Calculated properties

Task: estimate the transition-state theory on rev-vdW-DF2//r2SCAN+rVV10 result for MoO2Cl2 adsorbed on a full inhibitor layer of butylphosphonic acid (bound by BuPO3H2 → PC4H10O3* + ½ H2; 5.6 per nm²), less one molecule per cell, on bare TiN(100) surface (1.78 nm² cell, gas at 10 Pa) (remark: not checked against measurements; the adsorbed precursor is ionized, so this holds only at about one per cell; with estimated vibrations).
Answer: lg θeq for molecular adsorption at 400 °C, with no reactions considered -9.0

Task: estimate the transition-state theory on optB88-vdW//r2SCAN+rVV10 result for tetrakis(dimethylamido)hafnium adsorbed on a full inhibitor layer of butanal (bound by butanal → C4H7O* + ½ H2; 3.8 per nm²), less one molecule per cell, on clean (0001) facet of Ru (1.57 nm² cell, gas at 10 Pa) (remark: not checked against measurements; with estimated vibrations).
Answer: lg θeq for molecular adsorption at 250 °C, with no reactions considered -10.2

Q: What does transition-state theory on r2SCAN+rVV10 give for CF3COOH adsorbed on a-SiO2 (4.1 OH/nm²) (1.45 nm² cell, gas at 10 Pa) (remark: not checked against measurements; one patch of a glass that a learned potential made; the slab has a lower form)?
A: The lg θeq for molecular adsorption at 250 °C, with no reactions considered is -4.5.

Task: estimate the transition-state theory on optB88-vdW//r2SCAN+rVV10 result for tricarbonyl(trimethylenemethane)ruthenium adsorbed on a full inhibitor layer of ethanol (bound by EtOH → C2H5O* + ½ H2; 5.9 per nm²) on clean (110) facet of Mo (1.54 nm² cell, gas at 10 Pa) (remark: not checked against measurements; it binds more strongly between the inhibitors; with estimated vibrations).
Answer: lg θeq for molecular adsorption at 250 °C, with no reactions considered -9.3

Q: What does transition-state theory on rev-vdW-DF2//r2SCAN+rVV10 give for (cyclopentadienyl)tris(dimethylamido)hafnium adsorbed on a full inhibitor layer of octylphosphonic acid (bound by OctPO3H2 → PC8H18O3* + ½ H2; 5.4 per nm²), less one molecule per cell, on clean (110) facet of W (1.48 nm² cell, gas at 10 Pa) (remark: not checked against measurements; the reference layer relaxed to a lower form; with estimated vibrations)?
A: The lg θeq for molecular adsorption at 250 °C, with no reactions considered is -10.2.

Task: estimate the transition-state theory on optB88-vdW//r2SCAN+rVV10 result for Mo(CO)6 adsorbed on a full inhibitor layer of ethanol (bound by EtOH + OH* → C2H5O* + H2O; 5.4 per nm²), less one molecule per cell, on a-Al2O3 (7.2 OH/nm²) (1.11 nm² cell, gas at 10 Pa) (remark: not checked against measurements; one patch of a glass that a learned potential made; the slab has a lower form; with estimated vibrations).
Answer: lg θeq for molecular adsorption at 250 °C, with no reactions considered -5.1

Q: What does transition-state theory on optB88-vdW//r2SCAN+rVV10 give for MoCl5 adsorbed on a full inhibitor layer of 3-hexyne (bound by hexyne → C6H9* + ½ H2; 3.4 per nm²) on clean (0001) facet of Co (1.47 nm² cell, gas at 10 Pa) (remark: not checked against measurements; each molecule is taken to wait as the bound ion; the adsorbed precursor is ionized, so this holds only at about one per cell; with estimated vibrations)?
A: The lg θeq for molecular adsorption at 400 °C, with no reactions considered is -1.7.

Q: What does transition-state theory on r2SCAN+rVV10 give for 1-hexyne adsorbed on amorphous Si3N4 with 4.3 NH2 and 4.3 NH per nm² (1.16 nm² cell, gas at 10 Pa) (remark: not checked against measurements; one patch of a glass that a learned potential made; the slab has a lower form)?
A: The lg θeq for molecular adsorption at 250 °C, with no reactions considered is -6.1.

Task: estimate the transition-state theory on r2SCAN+rVV10 result for HfCl4 adsorbed on a full inhibitor layer of methanethiol (bound by MeSH → CH3S* + ½ H2; 6.1 per nm²) on bare Cu(111) (1.48 nm² cell, gas at 10 Pa) (remark: not checked against measurements; the inhibitors move aside, over an unknown barrier; with estimated vibrations).
Answer: lg θeq for molecular adsorption at 250 °C, with no reactions considered -3.4

Task: estimate the transition-state theory on HSE06-D3(BJ)//r2SCAN+rVV10 result for bis(ethylcyclopentadienyl)ruthenium adsorbed on a full inhibitor layer of (dimethylamino)trimethylsilane (bound by SiMe3(NMe2) + H* → SiC3H9* + C2H7N; 3.4 per nm²), less one molecule per cell, on a-TiO2 (4.1 OH/nm²) (1.46 nm² cell, gas at 10 Pa) (remark: not checked against measurements; one patch of a glass that a learned potential made; with estimated vibrations).
Answer: lg θeq for molecular adsorption at 250 °C, with no reactions considered -5.1

Task: estimate the transition-state theory on optB88-vdW//r2SCAN+rVV10 result for dimethylbis(methylcyclopentadienyl)hafnium adsorbed on a full inhibitor layer of acetic acid (bound by AcOH + OH* → C2H3O2* + H2O; 6.7 per nm²), less one molecule per cell, on a-HfO2 (6.7 OH/nm²) (1.19 nm² cell, gas at 10 Pa) (remark: not checked against measurements; one patch of a glass that a learned potential made; with estimated vibrations).
Answer: lg θeq for molecular adsorption at 250 °C, with no reactions considered -5.3

Task: estimate the transition-state theory on ωB97M-V//r2SCAN+rVV10 result for bis(dimethylamino)dimethylsilane adsorbed on hydroxylated monoclinic ZrO2(-111), with 4.5 bridging OH per nm² (1.33 nm² cell, gas at 10 Pa) (remark: not checked against measurements; includes a rearrangement of the surface).
Answer: lg θeq for molecular adsorption at 250 °C, with no reactions considered -1.4

Task: estimate the transition-state theory on ωB97M-V//r2SCAN+rVV10 result for tetrakis(tert-butoxo)hafnium adsorbed on a-Ta2O5 (4.7 OH/nm²) (1.27 nm² cell, gas at 10 Pa) (remark: not checked against measurements; crowded by its periodic images; one patch of a glass that a learned potential made; the slab has a lower form).
Answer: lg θeq for molecular adsorption at 250 °C, with no reactions considered 0.0